Q: What does rev-vdW-DF2 give for HI adsorbed on Ir(111), with a quarter layer of O in fcc hollows (2×2) (coverage 0.98 per nm², intact) (remark: at best metastable, as a reacted form is lower in r2SCAN+rVV10)?
A: The shortest bond from adsorbate I to surface Ir is 2.71 Å.

Task: estimate the rev-vdW-DF2 result for SiCl3I adsorbed on Si-terminated IrSi(011) (axes b < a < c).
Answer: shortest I–Ir bond length between adsorbate and surface 2.95 Å, longest Cl-Si bond length in the adsorbate 2.06 Å and internal Si-I bond length of the adsorbate 2.49 Å